When Hf$_{3}$Fe$_{4}$Si$_{4}$ (Immm, no. 71) is calculated with DFT (PBE), the density ρ is 9.28 g/cm^3, the energy relative to competing phases is 49 meV per atom, the cohesion energy is 5.86 eV/atom and the density of states at the Fermi level is 0.75 per eV per atom.